First-principles data

crystal	symmetry	functional	remark	result
Pb2Mg2SeSTe2	Pm, No. 6	N12	doubtful	mean electron effective mass 0.29 electron masses
Hf6N2O	P-31m, No. 162	WC	-	density of states within about 0.2 eV of the Fermi level 0.653 states/eV per atom